compound & space group & system & method & result \\
\hline
boron nitride & F$\bar{4}$3m & Cr$_{\mathrm{B}}$, net charge -1, S = 2 spin state, roughly Cs-symmetric & HSE06 & total spin population on the B atoms 0.33 electrons; total spin population on the Cr atoms 3.27 electrons; total spin population on the N atoms 0.40 electrons \\
magnesium monoxide & Fm$\bar{3}$m & Sc$_{\mathrm{Mg}}$-B$_{\mathrm{Mg}}$, q = +1, S = 1/2, approximate Cs symmetry & PBEsol on HSE06 geometries & total spin population on the B atoms 0.56 electrons; total spin population on the Mg atoms 0.12 electrons; total spin population on the O atoms 0.32 electrons; total spin population on the Sc atoms 0.00 electrons \\